Calculations on Co2NiSi6 (P-3m1) (at 4 GPa) with DFT (r2SCAN) yield an average DOS within approximately ±0.2 eV of the Fermi level of 0.205 states/eV per atom.